| formula | space group | system | functional | remark | result |
|---|---|---|---|---|---|
| Ti₃SnH | Pm3̄m, No. 221 | neutral tin antisite on the titanium site (Sn_Ti), simulation box of 35 atoms | BEEF-vdW | - | density of states within about 0.4 eV of the Fermi energy 0.920 states/eV per atom |
| SrCaIr2Si2 | P4mm | neutral Si vacancy (site 1 of 2), 24-atom cell | DFT-LDA | - | density of states within about 0.4 eV of the Fermi energy 0.510 states/eV per atom |
| La₂Rh₄CuSn₃ | P4̄m2, No. 115 | neutral lanthanum vacancy defect (Vac_La), simulation box of 30 atoms | r2SCAN+SOC | - | density of states within about 0.4 eV of the Fermi energy 0.534 states/eV per atom |
| Zr₂TiVN₄ | R3m, No. 160 | chromium at the vanadium position (Cr_V), substitution level 1/4 | r2SCAN+rVV10 | doubtful: the cells may be in different spin or electronic states, so their differences needn't come from the stated change | density of states within about 0.4 eV of the Fermi energy 0.402 states/eV per atom |
| La₄Al₃O₁₀ | I4/mmm, No. 139 | carbon at the oxygen position (C_O) (site 3 of 4), 5% C doping | HSE06 hybrid DFT | - | density of states within about 0.4 eV of the Fermi energy 0.003 states/eV per atom |
| Nb₅Ge₃ | Fmmm, No. 69 | iridium at the germanium position (Ir_Ge) (10-fold site), substitution level 1/12 | DFT (PBEsol) | - | density of states within about 0.4 eV of the Fermi energy 0.478 states/eV per atom |
| SrAg₅Se₄ | Immm, No. 71 | neutral selenium vacancy defect (Vac_Se) (4-fold site), simulation box of 30 atoms | DFT (PBEsol) | - | density of states within about 0.4 eV of the Fermi energy 0.280 states/eV per atom |
| PdNiGa | P4/nmm, No. 129 | germanium at the gallium position (Ge_Ga), substitution level 1/8 | HSE06 hybrid DFT | - | density of states within about 0.4 eV of the Fermi energy 0.344 states/eV per atom |
| Hf₄SnGe | P4/mcc, No. 124 | - | HSE06 hybrid DFT | - | density of states within about 0.4 eV of the Fermi energy 0.306 states/eV per atom |
| Ta₃Nb₅As₃P₅ | Cm, No. 8 | neutral phosphorus antisite on the arsenic site (P_As) (site 2 of 3), simulation box of 32 atoms | DFT (PBEsol) | - | density of states within about 0.4 eV of the Fermi energy 0.226 states/eV per atom |
| ScRh₄ | C2/m, No. 12 | - | AM05 | - | density of states within about 0.4 eV of the Fermi energy 1.079 states/eV per atom |
| TiTaGe | P31m, No. 157 | zirconium at the titanium position (Zr_Ti), substitution level 1/9 | r2SCAN+SOC | - | density of states within about 0.4 eV of the Fermi energy 0.698 states/eV per atom |
| PtZn₇ | Fm3̄m, No. 225 | - | r2SCAN+rVV10 | - | density of states within about 0.4 eV of the Fermi energy 0.221 states/eV per atom |
| ZrNi₃Si₂ | P6/mmm, No. 191 | molybdenum at the zirconium position (Mo_Zr), substitution level 1/6 | r2SCAN meta-GGA | - | density of states within about 0.4 eV of the Fermi energy 0.552 states/eV per atom; spin polarization near the Fermi level -8.37 %; net magnetic moment of the simulation cell (spin only) 7.418 Bohr magnetons; maximum atom-resolved spin moment 0.385 Bohr magnetons |
| Sc₂Pd₃Sn₂ | R3m, No. 160 | - | DFT (PBEsol) | - | density of states within about 0.4 eV of the Fermi energy 0.590 states/eV per atom |
| C38-type manganese aluminum germanide | - | tin at the germanium position (Sn_Ge), substitution level 1/8 | r2SCAN+rVV10 | - | density of states within about 0.4 eV of the Fermi energy 0.357 states/eV per atom; spin polarization near the Fermi level 27.69 %; net magnetic moment of the simulation cell (spin only) 19.05 Bohr magnetons; maximum atom-resolved spin moment 2.715 Bohr magnetons |
| Pd3Ni3GeSi2 | P31m | Sb substituting for Si, 1 in 6 | DFT (PBEsol) | - | density of states within about 0.4 eV of the Fermi energy 0.251 states/eV per atom |
| Sc₃HfZn₄ | P4/mmm, No. 123 | neutral scandium antisite on the hafnium site (Sc_Hf), simulation box of 32 atoms | DFT-LDA | - | density of states within about 0.4 eV of the Fermi energy 0.849 states/eV per atom |
| Mn₂AuS₄ | Fd3̄m, No. 227 | neutral manganese antisite on the gold site (Mn_Au), simulation box of 28 atoms | r2SCAN meta-GGA | - | density of states within about 0.4 eV of the Fermi energy 0.392 states/eV per atom; spin polarization near the Fermi level 96.41 %; net magnetic moment of the simulation cell (spin only) 34 Bohr magnetons; maximum atom-resolved spin moment 4.201 Bohr magnetons |
| Hf4C3S | P63/mmc | - | DFT (PBEsol) | - | density of states within about 0.4 eV of the Fermi energy 0.263 states/eV per atom |
| Mg₄YCu | Cmmm, No. 65 | manganese at the magnesium position (Mn_Mg) (site 6 of 6), substitution level 1/32 | r2SCAN+rVV10 | - | density of states within about 0.4 eV of the Fermi energy 0.506 states/eV per atom; spin polarization near the Fermi level -1.90 %; net magnetic moment of the simulation cell (spin only) 4.12 Bohr magnetons; maximum atom-resolved spin moment 4.362 Bohr magnetons |
| Li4Ba3Bi4 | C2/m | Ge substituting for Bi (6-fold site), 1 in 12 | r2SCAN meta-GGA | - | density of states within about 0.4 eV of the Fermi energy 0.261 states/eV per atom |
| BaSrHg₄ | F4̄3m, No. 216 | - | rMS-RPBEl | - | density of states within about 0.4 eV of the Fermi energy 0.663 states/eV per atom |
| BeNi₂Si | P4/mmm, No. 123 | neutral beryllium vacancy defect (Vac_Be), simulation box of 32 atoms | r2SCAN meta-GGA | - | density of states within about 0.4 eV of the Fermi energy 0.451 states/eV per atom |
| Ni9Ga2As | P4/mmm | - | DFT (PBEsol) | - | density of states within about 0.4 eV of the Fermi energy 0.893 states/eV per atom; spin polarization near the Fermi level -11.04 %; maximum atom-resolved spin moment 0.160 Bohr magnetons |
| CoPt2Ni2 | I4mm | neutral Pt vacancy (next to 4 Co, 4 Ni and 4 Pt), 25-atom cell | EV93 | - | density of states within about 0.4 eV of the Fermi energy 1.270 states/eV per atom; spin polarization near the Fermi level -58.29 %; net magnetic moment of the simulation cell (spin only) 19.18 Bohr magnetons; maximum atom-resolved spin moment 1.926 Bohr magnetons |
| TiV | P4/nmm | Nb substituting for Ti, 1 in 16 | HSE03 | - | density of states within about 0.4 eV of the Fermi energy 1.083 states/eV per atom |
| Y₃Pt₂Ni | P4/mmm, No. 123 | copper at the nickel position (Cu_Ni), 25% Cu doping | WC | doubtful: the k-mesh, or the interpolation on it, may be too coarse | density of states within about 0.4 eV of the Fermi energy 0.630 states/eV per atom |
| PtSi₂ | Pnnm, No. 58 | tin at the platinum position (Sn_Pt), substitution level 1/8 | DFT (PBEsol) | - | density of states within about 0.4 eV of the Fermi energy 0.270 states/eV per atom |
| TiCo₂Al₅ | I4/mmm, No. 139 | - | vdW-DF2 | - | density of states within about 0.4 eV of the Fermi energy 0.490 states/eV per atom |
| CrRhNi₆ | P6̄m2, No. 187 | palladium at the nickel position (Pd_Ni) (site 1 of 2), substitution level 1/18 | HSE06 hybrid DFT | doubtful: the cell isn't fully relaxed | density of states within about 0.4 eV of the Fermi energy 0.316 states/eV per atom; spin polarization near the Fermi level -11.06 %; net magnetic moment of the simulation cell (spin only) 32.48 Bohr magnetons; maximum atom-resolved spin moment 3.713 Bohr magnetons |
| Rb2TaF2Br4 | C2/m | Te substituting for Br (site 2 of 2), 1 in 16 | TASK | - | density of states within about 0.4 eV of the Fermi energy 0.257 states/eV per atom |